Calculated properties

r2SCAN run on Cr3Rh on amorphous ZrO2 (remark: a learned potential made the glass) finished: vacuum WF of the gate electrode with the dielectric removed = 4.20 eV, rigid work of separation = 3.00 J/m²
r2SCAN run on tetragonal CuHfSi2 (No. 129) finished: net magnetization = 0.0 μB/atom
r2SCAN+rVV10 run on Al(111)/As2O5(101) interface finished: shortest interfacial contact distance = 1.76 Å, potential step due to the interface dipole = -1.38 eV
r2SCAN+rVV10 with HSE06 band edges run on ZnGa2O4(100)/SnSe(010) [Cmcm] heterointerface finished: E_v(film) - E_v(substrate) = -3.57 eV, E_c(film) - E_c(substrate) = 0.355 eV
HSE06+SOC run on InP/In0.0625Al0.375Ga0.5625As on InP(110) finished: E_c(second layer) - E_c(first layer) = 0.0253 eV, E_v(first layer) - E_v(second layer) = -0.395 eV, calculated E_g(first layer) = 1.38 eV, calculated E_g(second layer) = 1.01 eV
r2SCAN+rVV10 with HSE06 band edges run on cubic C(100)/CaCN2(01-12) heterointerface finished: E_v(film) - E_v(substrate) = 1.80 eV, E_c(film) - E_c(substrate) = 2.25 eV
r2SCAN+rVV10 run on P6/mmm YGa2(0001) on R-3m CdCN2(01-12) (remark: this method failed a lab check: work of separation) finished: work of separation (WoS) = 2.44 J/m²
r2SCAN+rVV10 run on NaInS2(10-14)/tetragonal BaTiO3(100) interface finished: work of separation (WoS) = 1.27 J/m², shortest interfacial contact distance = 2.46 Å, potential step due to the interface dipole = -0.639 eV